Compound, Symmetry, Case, Functional, Remark, Result
CSi3, Pm, "As substituting for Si (site 9 of 9), 1 in 18", r2SCAN, -, density of states within about 0.4 eV of the Fermi level 0.143 states/eV per atom
(10-10)-oriented hexagonal Ge3Si surface, P63mc, "d_slab = 13.7 Å, hydrogen termination", HSE06, -, computed band gap 1.35 eV
tetragonal NbP (niobium phosphide), I41md, "(110) facet, film 4.7 angstroms in thickness", PBE, -, work function 4.66 eV
half-Heusler LuNiSb, F-43m, "(110) surface, 6.6 Å film", r2SCAN, doubtful: it includes the strain energy of another functional's geometry, surface energy 1.46 J/m²
rhombohedral AlMgO4Sc, R3m, "Pb-on-Al substitution (Pb_Al), 1 in every 4 substituted", r2SCAN, doubtful: it includes the strain energy of another functional's geometry, substitution energy 8.01 eV
Mo6InAs, Pm-3, "Si substituting for In, 1 in 4", r2SCAN+SOC, -, substitution energy -1.87 eV
orthorhombic CdO2Zn, Pmc21, -, HSE06, -, computed band gap 1.53 eV
Al2AsSb, R3m, "neutral As vacancy, 28-atom cell", PBE, "doubtful: the moment doesn't fit the electron count, so bands are partly filled on this k-mesh", net spin moment of the cell 0.528 μB; largest spin moment on one atom 0.031 μB
Ge2SSe, P21/m, "sheet, 1 layer", PBE, -, electron affinity 3.32 eV
monoclinic BrCl3Hf2N4Ti2, Pm, -, PBE+D3(BJ), -, computed band gap 1.11 eV
(110)-oriented tetragonal BrIK2 surface, P4/mmm, film 14.8 angstroms in thickness, WC, -, electron affinity 1.44 eV
SSeW, -, "neutral Se antisite on the S site (Se_S) in a sheet, in-plane strain εxx = εyy = -1%, 36 atoms per cell, elemental reference states", PET-MAD-S 1.6 (machine-learned potential), -, formation energy 0.46 eV